Simulation summary

## Ba3Hf2SnO9 (P4/mmm, no. 123), Sr on the Ba site (site 2 of 2), 1 in 6
PW91 results
remark: doubtful: it includes the strain energy of another functional's geometry
energy of substitution: 0.14 eV

## Cd4HgS5 (Cm, no. 8), Cl on the S site (site 3 of 5), 1 in 15
PBE+D3(BJ) results
remark: doubtful: it includes the strain energy of another functional's geometry
energy of substitution: 0.24 eV

## hexagonal tungsten disilicide (P6222, no. 180), Ga on the Si site, 1 in 18
r2SCAN meta-GGA results
energy of substitution: 0.10 eV

## CuCr2Se4 (I41/amd), Fe substituting for Cu, 1 in 4
DFT (PBEsol) results
energy of substitution: 0.80 eV

## LaYAl2O6 (R32, no. 155), Pb on the Al site, 1 in 8
DFT (PBE) results
remark: doubtful: it includes the strain energy of another functional's geometry
energy of substitution: 8.57 eV

## As4P (Cm, no. 8), Ge on the As site (site 3 of 8), 1 in 24
PBEsol+D3(BJ) results
remark: doubtful: it includes the strain energy of another functional's geometry
energy of substitution: -0.02 eV

## Al4PAs3 (Amm2, no. 38), Sn on the Al site (next to 2 As and 2 P), 1 in 32
DFT (PBEsol) results
remark: doubtful
energy of substitution: 1.58 eV

## Mg2GeSiN4 (Pc, no. 7), C on the N site (site 1 of 4), 1 in 16
MACE-MPA-0 (machine-learned potential) results
energy of substitution: 3.11 eV